Task: estimate the r²SCAN+rVV10 result for a slab model of the orthorhombic Pca21 Hf₀.₅Zr₀.₅O₂ (101) surface (free-standing, 8 cation layers) (polar axis c, Hf and Zr in alternate planes, at +3% biaxial strain, with 1 × (OH⁻ added on the positive face and H⁺ added on the negative face) per 39 Å² cell) (remark: not checked against measurements; includes the effect of the field from its faces' net charge; the bare film is only metastable).
Answer: ΔE per surface charge pair added by H₂O uptake, vs. the bare slab (negative if favorable) -2.630 eV

Q: What does PBEsol on r²SCAN+rVV10 geometries give for a free-standing (0001) film of 6 cation layers cut from wurtzite (P63mc) AlN (2×2 cell, with 4 × (Cl⁻ added on the positive face and H⁺ added on the negative face) per 33 Å² cell) (remark: not checked against measurements; unsure, as the film's gap is nearly or fully closed in r2SCAN+rVV10; includes the effect of the field from its faces' net charge; the bare film is only metastable)?
A: The ΔE per surface charge pair added by HCl uptake, vs. the bare slab (negative if favorable) is -3.367 eV.

Task: estimate the HSE06 on r²SCAN+rVV10 geometries result for a slab model of the orthorhombic Pca21 ZrO₂ (001) surface (free-standing, 6 cation layers) (polar axis c, at +1.5% biaxial strain, with 1 × (OH⁻ added on the positive face and H⁺ added on the negative face) per 27 Å² cell) (remark: not checked against measurements; rough, as the bare film leaves this phase).
Answer: ΔE per surface charge pair added by H₂O uptake, vs. the bare slab (negative if favorable) -0.452 eV

Task: estimate the one-shot HSE06 on r²SCAN+rVV10 orbitals and geometries result for a slab model of the orthorhombic Pca21 HfO₂ (101) surface (free-standing, 8 cation layers) (polar axis c, with 1 × (O²⁻ added on the positive face and O²⁻ taken off on the negative face) per 36 Å² cell) (remark: not checked against measurements; includes the effect of the field from its faces' net charge; the bare film is only metastable).
Answer: reaction energy per pair of charges placed on the surfaces, relative to the clean slab (negative if favourable) -0.258 eV

Q: What does r²SCAN on r²SCAN+rVV10 geometries give for free-standing wz-ZnO(0001) (bulk space group P6_3mc, thickness of 6 cation layers) (2×2 cell, with 3 × (F⁻ added on the positive face and H⁺ added on the negative face) per 36 Å² cell) (remark: not checked against measurements; unsure, as the film's gap is nearly or fully closed in r2SCAN+rVV10; includes the effect of the field from its faces' net charge; the bare film is only metastable)?
A: The ΔE per surface charge pair added by HF uptake, vs. the bare slab (negative if favorable) is -1.909 eV.